DFT results

Formula; Space group; System; Theory; Remark; Average outward displacement of the defect's nearest neighbors [Å]; Largest host-atom relaxation distance [Å]
monoclinic Mg₃Zn₃S₂Te₄; Cm; neutral S vacancy (VS) (next to 1 Mg and 3 Zn), 36-atom cell; DFT-HSE06; -; -0.104; 0.756
Sc2InN; R-3m; neutral Sc vacancy, 28-atom cell; DFT-r2SCAN; -; 0.184; 0.184
FePt2Ni5; Cmmm; neutral Fe vacancy, 32-atom cell; DFT-PBEsol; -; -0.017; 0.061
monoclinic Ta₅Ru₆Pt; C2/m; neutral Ta vacancy (VTa) (site 2 of 3), 24-atom cell; DFT-r2SCAN; -; 0.021; 0.085
Ba2CoReO6; Fm-3m; neutral Co vacancy, 40-atom cell; DFT-r2SCAN; not the ground state; 0.069; 0.071
Au7CuAl2; I4/mmm; neutral Cu-on-Au antisite (11-fold site), 30-atom cell; DFT-r2SCAN; -; -0.065; 0.166
triclinic ordered Ge₀.₉₃₇₅Si₀.₀₆₂₅; P1; neutral Ge vacancy (VGe) (site 8 of 15), 32-atom cell; DFT-r2SCAN; -; -0.149; 0.371
tetragonal V₂NiAu; P4/mmm; neutral vanadium vacancy (Vac_V), 32-atom cell; DFT-r2SCAN; -; 0.001; 0.072
tetragonal Cs₂AgF₅; P4/mmm; neutral F vacancy (VF) (5-fold site), 32-atom cell; DFT-r2SCAN; -; -0.058; 0.344
La2Ir4Sn3Ge; P-4m2; neutral Sn-on-Ir antisite (site 1 of 3), 30-atom cell; DFT-r2SCAN; -; 0.172; 0.177
orthorhombic ordered In₀.₆₂₅Al₀.₃₇₅As; P222; neutral antisite Al on the In sublattice (AlIn) (site 3 of 4), 32-atom cell; DFT-r2SCAN; -; -0.138; 0.139
zincblende zinc polonide; -; neutral Po vacancy (VPo), 32-atom cell; DFT-r2SCAN; -; -0.719; 0.719